Ta2MoCO2 in Pm, no. 6
functional: DFT (r2SCAN)
cell volume per atom: 11.7 Å³/atom